monoclinic O6 P2 Sr1(011) in #14 (top layer O, then PO2, from the bulk band edges) was studied in HSE06, where its EA equals 1.66 eV. triclinic Gd3 La5 O12(001) in #1 (top layer LaO2, then La2O, from the bulk band edges) was studied in r2SCAN, where its EA equals 0.45 eV. Within r2SCAN+rVV10, the (110) surface of Ba2ZrS4 in I4/mmm (ending in half a plane of S over Ba2ZrS2, from the bulk band edges) is found to have an EA of 4.93 eV. The (11-20) surface of GaAlN2 in P3m1 (ending in GaAlN2 over GaAlN2, from the bulk band edges) was studied in HSE06, where its EA equals 2.30 eV.